Crystal	Symmetry	Case	Theory	Input longitudinal modulus for the AMSET calculation [GPa]
In16O17	Cm	temperature: 900, bands: hse06, carriers: electrons, doping: 19	strained cells' stresses (r2SCAN)	126
In4STe2	Pnnm	temperature: 600, bands: hse06, carriers: holes, doping: 19	strained cells' stresses (r2SCAN+rVV10)	48
SbScTe3	R3m	temperature: 300, bands: hse06, carriers: holes, doping: 19	strained cells' stresses (r2SCAN)	47
BaHgMgSb2	Pnma	temperature: 600, bands: hse06, carriers: electrons, doping: 19	strained cells' stresses (r2SCAN+rVV10)	66
AgAlAuGaTe4	I-4	temperature: 600, bands: hse06, carriers: holes, doping: 19	strained cells' stresses (r2SCAN)	76
Co4Ge3Sb6Te3	R-3	temperature: 300, carriers: electrons, doping: 19	r²SCAN	175
BaCdSb2Zn	Pnma	temperature: 600, bands: hse06, carriers: electrons, doping: 19	strained cells' stresses (r2SCAN+rVV10)	68
PbSnGe2Te4	R3m	temperature: 900, bands: hse06, carriers: electrons, doping: 19	strained cells' stresses (r2SCAN+rVV10)	65
InS	Pnnm	-	strained cells' stresses (r2SCAN)	53
Se2Sn	Fd-3m	temperature: 900, bands: hse06, carriers: holes, doping: 19	strained cells' stresses (r2SCAN)	68
BaBi2Mg2	Pnma	temperature: 600, bands: hse06, carriers: electrons, doping: 19	strained cells' stresses (r2SCAN+rVV10)	61
CdMgSb2	P2_1/c	temperature: 600, bands: hse06, carriers: electrons, doping: 19	strained cells' stresses (r2SCAN+rVV10)	73
Te2Se	P21212	temperature: 300, bands: hse06, carriers: holes, doping: 19	strained cells' stresses (r2SCAN)	18
HgS	C2/c	temperature: 900, bands: hse06, carriers: electrons, doping: 19	strained cells' stresses (r2SCAN+rVV10)	44
PbS2Sn	P2_1/c	temperature: 600, bands: hse06, carriers: electrons, doping: 19	strained cells' stresses (r2SCAN+rVV10)	61
GaInTe4Tl2	I-42m	temperature: 600, bands: hse06, carriers: electrons, doping: 19	strained cells' stresses (r2SCAN+rVV10)	49
N6ScY5	C2/m	-	strained cells' stresses (r2SCAN)	349
GeSbTe	P3m1	temperature: 300, bands: hse06, carriers: electrons, doping: 19	strained cells' stresses (r2SCAN+rVV10)	67
Al2PbTe4	Pccn	temperature: 600, bands: hse06, carriers: holes, doping: 19	strained cells' stresses (r2SCAN)	28
CdMg2O3	P-3m1	-	strained cells' stresses (r2SCAN)	281
CdSb8Zn3	P2_1	temperature: 600, bands: hse06, carriers: electrons, doping: 19	strained cells' stresses (r2SCAN+rVV10)	74
SbSe	Cmce	temperature: 600, bands: hse06, carriers: electrons, doping: 19	strained cells' stresses (r2SCAN+rVV10)	53
GaIrSi	Aea2	temperature: 900, bands: hse06, carriers: electrons, doping: 19	strained cells' stresses (r2SCAN)	311
Ag2GaInSe2Te2	Pc	-	strained cells' stresses (r2SCAN)	68